According to r2SCAN, a free-standing (0001) slab, 2.32 nm thick, of VSi2 (vanadium silicide) [P6_222, hexagonal] (11-layer slab) (remark: this method missed its lab check on elements' work functions; magnetic here, unlike the bulk, perhaps spuriously) has an electron work function of 4.04 eV.
According to r2SCAN, a free-standing (112) slab, 1.43 nm thick, of Pt2Si (platinum silicide) [I4/mmm, tetragonal] (7-layer slab) (remark: this method missed its lab check on elements' work functions) has an electron work function of 5.33 eV.
According to PBEsol on rescaled r2SCAN geometries, a free-standing (0001) slab, 1.03 nm thick, of Pd-Al compound Pd2Al3 [P-3m1, trigonal] (slab of 10 atomic layers cleaved to leave Al 1.02 Å above the underlying Pd plane on each face) (remark: this method missed its lab check on elements' work functions) has an electron work function of 4.17 eV.
At the r2SCAN level, a free-standing (111) slab, 0.39 nm thick, of TaC (tantalum carbide) [Fm-3m, cubic] (3 atomic layers, symmetric Ta termination) (remark: this method missed its lab check on elements' work functions) shows an electron work function of 4.86 eV.
At the rev-vdW-DF2//r2SCAN+rVV10 level, F adsorbed on clean Nb(110), coverage 26.1 nm⁻² (0.92 nm^2 surface supercell) (remark: a rebuilt layer, which a real surface needn't reach; r2SCAN+rVV10 missed its lab check on level shifts) shows an E_vac − E_F of 5.54 eV and a work function change relative to the unmodified surface of 0.82 eV.
According to r2SCAN, a free-standing (100) slab, 0.5 nm thick, of Al-Sc compound Al2Sc [Fd-3m, cubic] (5 atomic layers, symmetric Al termination) (remark: this method missed its lab check on elements' work functions) has an electron work function of 4.35 eV.
At the rev-vdW-DF2 level, an adlayer of NO on Si/Ti-terminated Ti5Si3(0001) (1.44 nm² cell) shows a work function at an adsorbate density of 2.1 nm⁻² of 4.76 eV, a q_Bader per adsorbate (average, 2.1 nm⁻²) of -1.45 e, a work function at an adsorbate density of 2.8 nm⁻² of 5.17 eV, a work function at an adsorbate density of 3.5 nm⁻² of 5.41 eV and a q_Bader per adsorbate (average, 3.5 nm⁻²) of -1.55 e.
At the rev-vdW-DF2//r2SCAN+rVV10 level, initially bare Mo(100), after adsorbing 7.6 Br per nm² (0.79 nm² cell) (remark: r2SCAN+rVV10 missed its lab check on level shifts; r2SCAN+rVV10's magnetism here may be an artefact) shows an E_vac − E_F of 4.68 eV and a work function change relative to the unmodified surface of 0.32 eV.
At the r2SCAN level, a free-standing 2.98 nm thick (001) film of TiSi2 [Fddd] (with a the shortest axis and c the longest, 14 atomic layers, with 5.1 F atoms/nm² adsorbed in an ordered layer on the top face) (remark: this method missed its lab check on elements' work functions) shows an average work function of the top and bottom surfaces of 4.68 eV.
At the rev-vdW-DF2 level, an adlayer of CN on Al/Ru-terminated RuAl(110) (1.01 nm² cell) shows a work function at an adsorbate density of 10.9 nm⁻² of 7.74 eV, a q_Bader per adsorbate (average, 10.9 nm⁻²) of -0.68 e, a work function at an adsorbate density of 11.8 nm⁻² of 8.13 eV and a q_Bader per adsorbate (average, 11.8 nm⁻²) of -0.64 e.
At the rev-vdW-DF2 level, an adlayer of PtCp on Si-terminated PtSi(011) (axes b < a < c) (cell cross-section 1.58 nm^2) (remark: a lone adsorbate has a lower form) shows a work function at an adsorbate density of 0.6 nm⁻² of 4.28 eV and a q_Bader per adsorbate (average, 0.6 nm⁻²) of -0.44 e.
According to rev-vdW-DF2, atomic Cl adlayer on Rh(100) (cell cross-section 1.16 nm^2) has a work function at an adsorbate density of 10.3 nm⁻² of 5.65 eV, a q_Bader per adsorbate (average, 10.3 nm⁻²) of -0.34 e, a work function at an adsorbate density of 13.8 nm⁻² of 5.70 eV and a q_Bader per adsorbate (average, 13.8 nm⁻²) of -0.22 e.
According to rev-vdW-DF2, an adlayer of atomic Cl on Al-terminated D023-ZrAl3(110) (1.47 nm² cell) has a work function at an adsorbate density of 5.4 nm⁻² of 4.74 eV, a q_Bader per adsorbate (average, 5.4 nm⁻²) of -0.86 e, a work function at an adsorbate density of 6.8 nm⁻² of 5.14 eV, a q_Bader per adsorbate (average, 6.8 nm⁻²) of -0.84 e, a work function at an adsorbate density of 8.2 nm⁻² of 5.13 eV and a q_Bader per adsorbate (average, 8.2 nm⁻²) of -0.83 e.
At the PBEsol on rescaled r2SCAN geometries level, a free-standing [110] nanowire (d = 1.94 nm) of Ni-Al compound NiAl [Pm-3m, cubic] (modeled as a periodic Al51Ni51 cell of 102 atoms) (remark: this method missed its lab check on elements' work functions) shows an electron work function of 4.50 eV.
According to r2SCAN+rVV10, H-adsorbed ZrN(100) (θ = 28.6 H/nm², initially adsorbate-free surface) (0.84 nm^2 surface supercell) (remark: a rebuilt layer, which a real surface needn't reach) has an E_vac − E_F of 3.56 eV and a work function change relative to the unmodified surface of 1.27 eV.
According to r2SCAN, a free-standing [001] nanowire (d = 0.44 nm) of Al-Hf compound Al3Hf [I4/mmm, tetragonal] (D0_22, 8-atom repeat unit (Al6Hf2)) (remark: this method missed its lab check on elements' work functions; partly reconstructed from the ideal cut; magnetic here, unlike the bulk, perhaps spuriously) has an electron work function of 4.22 eV.